Calculated properties

At the rev-vdW-DF2 level, the reaction 2 MoOF4(g) + 3/2 SiH4(g) → Mo(s) + MoO2F2(g) + 3/2 SiF4(g) + 3 H2(g) (remark: this method missed its lab check, putting depositions too far uphill) shows a ZPE-uncorrected reaction energy (electronic energies only) of -5.65 eV, a ΔG_rxn (200 °C, each gas at 1 bar) of -6.68 eV, a ΔG_rxn (300 °C, each gas at 1 bar) of -6.88 eV and a ΔG_rxn (400 °C, each gas at 1 bar) of -7.08 eV.